Sr(SCN)2 (C2/c), self-trapped hole; DFT (r2SCAN); trapping energy: 0.36 eV; level above valence band: 1.16 eV; distortion energy: 0.80 eV
MgGa2SiAs4 (I-42m, No. 121), antisite Ga on the Mg sublattice (GaMg); hybrid DFT (HSE06); transition level above valence band (+1/0): 1.54 eV; transition level below conduction band (+1/0): 0.01 eV
alpha-yttrium sulfofluoride, Y interstitial (Y_i), defect formation energy minimized over growth conditions; r2SCAN with HSE06 band edges (remark: further charges may be stable); formation energy with Fermi level at valence band top (charge +3): -0.16 eV; formation energy with Fermi level at valence band top (charge +2): 1.91 eV; formation energy with Fermi level at valence band top (charge +1): 4.10 eV; formation energy with Fermi level at valence band top (charge 0): 6.36 eV
AgTe3(211) surface (Im-3m, No. 229), terminated by half a plane of Te over AgTe; r2SCAN+rVV10; work function: 4.81 eV